DFT results

| crystal | space group | case | method | extinction ratio of the wire-grid polariser at a wavelength of 248 nm [dB] | wire-grid polarizer transmittance at 248 nm [%] |
|---|---|---|---|---|---|
| orthorhombic Li2Ba6Zn | Fmmm | gap: HSE06, wavelength: 248, period: 100, width: 30, height: 150 | Meep, on r2SCAN | 4.9 | 27 |
| cubic BaSnO3 | Pm-3m | - | Meep, on r2SCAN with the gap of HSE06 | 3.4 | 86 |
| Bi25FeO40 | P23 | - | Meep, on r2SCAN+U with the gap of HSE06 | 20.3 | 48 |
| monoclinic Sb5Se5S2 | C2/m | - | Meep, on r2SCAN+rVV10 | 22.8 | 47 |
| Ni2MnIrO8 | Cmmm | - | Meep, on r2SCAN | 22.8 | 45 |
| cubic perovskite CsPbF3 | - | - | Meep, on r2SCAN+rVV10 with the gap of HSE06 | 4.6 | 80 |
| trigonal LiMgNi2Ga2 | P-3m1 | - | Meep, on r2SCAN | 27.9 | 48 |
| tetragonal Ba2YCu3O6 | - | - | Meep, on r2SCAN+U with the gap of HSE06 | 8.5 | 73 |
| monoclinic Sr2Ru3O8 | C2/m | gap: own, wavelength: 248, period: 100, width: 30, height: 150 | Meep, on r2SCAN | 13.2 | 63 |
| monoclinic Zn2V4O9 | C2/c | - | Meep, on r2SCAN+U with the gap of HSE06 | 18.0 | 54 |
| hexagonal SrHgSn | P6_3/mmc | - | Meep, on r2SCAN+rVV10 | 19.6 | 43 |
| rhombohedral MnFe3Si4 | R3 | gap: HSE06, wavelength: 248, period: 100, width: 30, height: 125 | Meep, on r2SCAN | 40.1 | 43 |
| triclinic Li2Cu5Si4O14 | P-1 | - | Meep, on r2SCAN+U with the gap of HSE06 | 4.9 | 77 |
| cubic Ba2HfIrO6 | Fm-3m | - | Meep, on r2SCAN | 18.0 | 54 |
| rhombohedral In3Te2 | R-3m | - | Meep, on r2SCAN | 16.5 | 43 |
| tetragonal CoPt2 | I4_1/amd | - | Meep, on r2SCAN | 20.2 | 45 |
| monoclinic ScIrO4 | P2_1/c | - | Meep, on r2SCAN with the gap of HSE06 | 15.8 | 52 |
| CrV2S4 | C2/m | - | Meep, on r2SCAN | 35.8 | 43 |
| RbCrUO6 | P21/c | - | Meep, on r2SCAN+U with the gap of HSE06 | 13.6 | 61 |
| hexagonal Zr6ZnBi2 | P-62m | - | Meep, on r2SCAN | 28.9 | 45 |
| tetragonal SrZnBi2 | I4/mmm | - | Meep, on r2SCAN | 25.2 | 52 |
| LiRuO2 | C2/m | - | Meep, on r2SCAN with the gap of HSE06 | 6.3 | 76 |
| rhombohedral Sb4S3 | R-3m | - | Meep, on r2SCAN+D4 | 24.1 | 52 |
| cubic Ca4Ru6O19 | I23 | - | Meep, on r2SCAN with the gap of HSE06 | 15.7 | 51 |
| hexagonal TbRh3Be2 | P6/mmm | - | Meep, on r2SCAN | 26.1 | 45 |
| cubic Co5Al8 | I-43m | - | Meep, on r2SCAN | 35.3 | 48 |
| tetragonal Ba2LaPt | P4/nmm | - | Meep, on r2SCAN+rVV10 | 12.9 | 37 |
| monoclinic In5Bi2Te | Cm | - | Meep, on r2SCAN | 17.1 | 48 |
| orthorhombic Ca3Au | Pnma | - | Meep, on r2SCAN | 13.2 | 47 |
| monoclinic Pb2CoWO6 | C2/m | - | Meep, on r2SCAN+U with the gap of HSE06 | 37.0 | 35 |
| La4Ni2InB6 | R-3m | - | Meep, on r2SCAN | 26.7 | 46 |
| orthorhombic Ca2NiGaO5 | Ima2 | gap: HSE06, wavelength: 248, period: 100, width: 30, height: 150 | Meep, on r2SCAN | 7.6 | 69 |